Simulation summary

With PBEsol, we obtain for F6RaRb (space group Pm-3) (ε = +2% along [001], all other strain components zero) a density of electronic states g(E) within roughly 0.2 eV on either side of the Fermi level of 1.434 states/eV per atom, a ΔE vs. the undeformed cell of 1.160 meV per atom and a stress along the uniaxial loading direction (positive for tension) of 0.844 GPa.